Simulation summary

Si replacing Ru at the coincidence interface of RuAl(110) with O-terminated α-quartz SiO2(0001), 1 solute per 1.26 nm², 10:6 surface unit cell match, twist angle 0°, SiO2 strain 1.1% and -1% / RPBE (remark: not checked against measurements; an idealized interface, with no sites tried inside the SiO2; the partner has distorted; the host has moments that may be an artifact; the interface was relaxed in a higher electronic state) / segregation energy from a substitutional site in bulk RuAl (negative if bound) (most stable site): -2.73 eV